Within r²SCAN+rVV10, a free-standing (101) slab of tetragonal (P42/nmc) HfO2 with 3 cation layers (Miller indices referred to a 3.6 × 3.6 × 5.2 Å cell, 4 H2O adsorbed per 45 Å² surface cell on each side) (remark: not checked against measurements; it may have no barrier to the lower form; only metastable) is found to have an energy relative to the bulk monoclinic (P21/c) phase and free H2O at 0 K of -8.6 meV per cation and an energy above the lowest structure found for this film of 6 meV per cation.
Within r²SCAN+rVV10//rev-vdW-DF2, Rh(CO)2 adsorbed on Rh(111) already carrying 9.9 O adatoms per square nanometre (lateral cell area: 1.01 nm²) (remark: the same calculation in rev-vdW-DF2 missed its lab check on clean surfaces; the search may have missed a lower arrangement of the layer; the slab's lower magnetic state isn't used) is found to have a formation energy (against Rh(s), CH4(g), H2O(g) and H2(g)) of 3.88 eV and a change in adsorption energy from the clean surface (positive if weaker) of 1.15 eV.
the gas-phase dissociation GaH2(NHtBu)⁺ → GaH2 + NHtBu⁺ (rearranged) was studied in ωB97M-V//ωB97X-D3(BJ) (remark: not checked against measurements), where its dissociation energy at 0 K equals 0.49 eV.
dissociative ionization of gaseous NbOCl2 into NbCl2 + O⁺ + 2 e⁻ by electron impact was studied in r²SCAN-D4//ωB97X-D3(BJ) (remark: not checked against measurements), where its thermochemical threshold energy at 0 K equals 21.14 eV.
Within r²SCAN+rVV10, a shorted capacitor of monoclinic (P21/c) ZrO2 (001) between W(110) electrodes (8 cation planes thick, clamped to the polar phase's lattice, twofold axis a along the polar phase's long axis, bcc W strained to fit the film, abrupt single-domain model) (remark: the same calculation in HSE06 missed its lab check) is found to have an electron barrier (mean of both interfaces) of 0.89 eV and a hole barrier (mean of both interfaces) of 3.29 eV.
gaseous Co(dmp)3 (dmp: 3-dimethylaminopropyl) was studied in ωB97M-V//PBE0-D3(BJ) (remark: a ground state's spin is unsure), where its energy of the triplet relative to the singlet equals 0.9 kJ/mol.
Pyridine adsorbed on bare molybdenum(110) (10 Pa gas pressure, 1.12 nm² cell) was studied in transition-state theory on optB88-vdW//r²SCAN+rVV10 (remark: not checked against measurements), where its log10 of the equilibrium fractional coverage by the intact molecule, ignoring reactions (250 °C) equals 0.0.
Within r²SCAN+rVV10, (0001)-oriented wurtzite-type AlN between B-terminated ZrB2(0001) electrodes at zero bias (abrupt single-domain model, 8 cation planes across the film, AlB2-type ZrB2 lattice-matched to the film by strain, polarization pointing toward higher plane numbers) (remark: not checked against measurements) is found to have an out-of-plane polar cation-anion offset in cation plane 1 of 0.58 Å, an out-of-plane polar cation-anion offset in cation plane 2 of 0.61 Å, an out-of-plane polar cation-anion offset in cation plane 3 of 0.61 Å, an out-of-plane polar cation-anion offset in cation plane 4 of 0.60 Å, an out-of-plane polar cation-anion offset in cation plane 5 of 0.60 Å and an out-of-plane polar cation-anion offset in cation plane 6 of 0.60 Å.
Within transition-state theory on HSE06-D3(BJ)//r²SCAN+rVV10, the reaction Ru(tmm)(CO)3 → Ru(tmm)(CO)2* + CO (Ru(tmm)(CO)3 = tricarbonyl(trimethylenemethane)ruthenium) at a full inhibitor layer of bis(dimethylamino)dimethylsilane (bound by SiMe2(NMe2)2 + H* → SiC4H12N* + C2H7N; 2.3 per nm²) on hydroxylated m-ZrO2(-111) with 4.5 bridging OH/nm² (10 Pa gas pressure, 1.33 nm² cell) (remark: not checked against measurements; from a constrained structure, not a true saddle; the final products' energy is unknown; the reference layer relaxed to a lower form; with estimated vibrations) is found to have a log10 of the net rate per site in s⁻¹, ignoring competing reactions (150 °C) of -68.8, a log10 of the net rate per site in s⁻¹, ignoring competing reactions (250 °C) of -55.8 and a log10 of the net rate per site in s⁻¹, ignoring competing reactions (350 °C) of -47.0.
The Pt(Al) defect in aluminium nitride (AlN) (ground-state structure at each charge state q) was studied in HSE06 (remark: a doubtful electronic state; it may have changed its form; not checked against measurements), where its transition level above the valence band top at -2% biaxial strain in the (001) plane (0/-1) equals 2.929 eV.
Within r²SCAN+rVV10, HfO2 with the monoclinic P21/c structure, Mg acceptors on 3.12% of the cation sublattice, O-site vacancies (1.56%) providing charge compensation (lattice-matched to the polar phase's (001) plane under +3% biaxial strain, own minimum-energy orientation, cation disorder from a single Hf31MgO63 SQS) is found to have a mean Born effective charge of Mg of 2.27 e, a mean Born effective charge of Hf of 5.09 e and a mean Born effective charge of O of -2.54 e.
The reaction Si-O + HF → Si-F + H-O of one molecule with one Si-O bond in porous organosilicate glass (SiCOH) with two methyl groups to three Si (modelled as Si27C18O45H54) (at one 1.62 Å bond picked as typical, with the attacked Si bonded to 3 O and 1 C, and the leaving O to 2 Si at an angle of 139° to the bond) was studied in r²SCAN+rVV10 (remark: the glass is a bond-switching model), where its zero-point correction to the energy of the molecule beside the bond before it reacts (relative to the free gas and the empty glass) equals 0.07 eV and its zero-point correction to the reaction energy (from the free gas and the empty glass) equals 0.09 eV.
gaseous MoI (name: molybdenum monoiodide) was studied in ωB97M-V//ωB97X-D3(BJ), where its Mo 4d share of the orbital emptied by vertical ionization equals 51 %, its Mo 5s share of the orbital emptied by vertical ionization equals 38 %, its I 5p share of the orbital emptied by vertical ionization equals 9 % and its root-mean-square radius of the orbital emptied by vertical ionization equals 1.6 Å.
the rock-salt TaC(001) / bcc W(110) junction (bottom-to-top order, 5:7 surface-cell match, maximum strain 0.3%, 9° twist between close-packed rows of successive crystals) was studied in RPBE (remark: the same calculation in r2SCAN missed its lab check; an idealized interface), where its work of adhesion (between the lower TaC and the upper W) equals 2.90 J/m².
oxygen vacancy (V_O) close to the interface between amorphous HfO2 and amorphous Al2O3 (0.1 Å into the amorphous Al2O3 from interface 1, total charge 0, reaction: the O vacancy + H2 → 2 H on its cations) was studied in r²SCAN+rVV10 (remark: one path at one site in one model; more than one step, with one saddle converged; a lower spin state wasn't relaxed; not checked against measurements), where its forward barrier equals 0.91 eV and its reverse barrier equals 2.08 eV.
The Ru(Ga) defect in gallium monoarsenide (GaAs) (μ_tot(q = +1) = 0 μB, μ_tot(q = 0) = 1 μB) was studied in HISS + one-dimensional multiphonon theory with HSE06 coupling (remark: other routes probably dominate; such values missed their lab check badly, and real capture can be far faster), where its direct multiphonon capture cross-section at 300 K (hole capture at charge 0) equals 4.8e-18 cm².
Within rev-vdW-DF2, cyclo[CCHCHCHCH] adsorbed on Si-terminated CoSi2(111) is found to have a net Bader charge on the adsorbate of -1.07 e, a work function change on adsorption (one adsorbate per 1.12 nm²) of -0.59 eV and a highest harmonic wavenumber of the adsorbate of 3133 cm-1.
Within HSE06 (relaxed in HSE06), interstitial oxygen in amorphous indium gallium zinc oxide (In:Ga:Zn = 10:1:1) (at a site where it rests at charge 0 as a peroxide ion, with O bonded to Ga at 1.86 Å, In at 2.40 Å, and O bonded to Zn at 2.19 Å, In at 2.20 Å, In at 2.22 Å) (remark: a learned potential made the glass; not checked against measurements, and a related check on crystals missed; one site in one model) is found to have an effective correlation energy U of 0.30 eV.
the gas-phase reaction Pt(acnac)2 → Pt(acnac) + acnac (acnac: 4-methylamino-3-penten-2-onato) was studied in a collision-limit estimate on ωB97M-V//PBE0-D3(BJ) (remark: not checked against measurements), where its log10 of an upper bound on the high-pressure rate constant in s⁻¹ (200 °C) equals -28.9, its log10 of an upper bound on the high-pressure rate constant in s⁻¹ (300 °C) equals -20.0 and its log10 of an upper bound on the high-pressure rate constant in s⁻¹ (400 °C) equals -13.7.
Within PBEsol, the band of the bend of OH bonded to two Al (one mode per cell) at the reacting site after the step O-H* + SiH3(NSi2H6) → O-SiH3* + disilazane on hydroxylated α-Al2O3(0001) surface with 15.3 bridging OH groups per nm² (A_cell = 1.4 nm²) (remark: such values missed their lab check in r2SCAN+rVV10; the product may have lower forms) is found to have a harmonic wavenumber of 859 cm-1.
A surface Cu atom (bonded to 2 H and 9 Cu; 0.1 Å above the adsorbate-free surface's top heavy atom; one of 2 alike) beside reacted H2 (split into 2 × H (on Cu)) on clean (111) surface of copper (adsorbate coverage of 1.14 per nm²) was studied in RPBE ΔSCF on r²SCAN+rVV10 geometries (remark: other products may be lower), where its core-level Cu 2p3/2 binding energy (from the Fermi level, calibrated to one measured line) equals 932.75 eV and its core-level Cu 2p3/2 binding-energy shift (relative to the substrate's own line) equals -0.06 eV.
Within LDA, polar orthorhombic (Pca21) ZrO2 with Sb on 12.5% of the cation sites and compensating vacancies on 3.12% of the O sites (stress-free, one quasi-random Zr28Sb4O62 cell, uniform polarization reversal with oxygen crossing the cation planes, through Pbcm) (remark: not checked against measurements) is found to have a switching barrier of 148.4 meV per formula unit, an energy of the reversed state relative to the start, with the dopants left in place of 24.4 meV per formula unit and a spontaneous polarization (half the charge switched along c) of 74.1 μC/cm².
CH3CH2CH3 adsorbed on Ru(10-15) was studied in r²SCAN+rVV10//rev-vdW-DF2 (remark: the same calculation in rev-vdW-DF2 missed its lab check on binding energies), where its harmonic free energy of adsorption at 10 Pa (200 °C) equals 0.22 eV, its harmonic free energy of adsorption at 10 Pa (300 °C) equals 0.46 eV and its harmonic free energy of adsorption at 10 Pa (400 °C) equals 0.69 eV.
Within HSE06 (relaxed in HSE06), vacant O site in amorphous In–Zn oxide (In:Zn = 1:3) (remark: a learned potential made the glass; not checked against measurements; the RPA puts such levels lower in energy; leaves out sites that trap nothing; some of its traps are shallow in r2SCAN, and may ionise in a larger cell) is found to have a standard deviation over sites of the transition level (+2/0) of 0.30 eV, a standard deviation over sites of the transition level (+2/0, after any downhill hop at each charge) of 0.28 eV and a standard deviation over sites of the transition level (+2/0, with both charges kept at one site) of 0.22 eV.